Crystal	Symmetry	Functional	Result
Li2LaNpTe4	P2/m	r²SCAN+rVV10	nearest neighbours (Li–Te) 3.06 Å; nearest neighbours (Np–Te) 3.16 Å; nearest neighbours (La–Te) 3.20 Å
Ag2ZnAuF6	P-1	r2SCAN	nearest neighbours (Zn–F) 1.94 Å; nearest neighbours (Au–F) 2.05 Å; nearest neighbours (Ag–F) 2.27 Å
NiCu	P-3m1	r2SCAN	nearest neighbours (Ni–Ni) 2.43 Å; nearest neighbours (Cu–Cu) 2.49 Å
Ba3Sr3Sb4As2	P-62m	r²SCAN+rVV10	nearest neighbours (As–As) 2.61 Å; nearest neighbours (Sb–Sb) 2.86 Å; nearest neighbours (Ba–As) 3.29 Å; nearest neighbours (Sr–As) 3.35 Å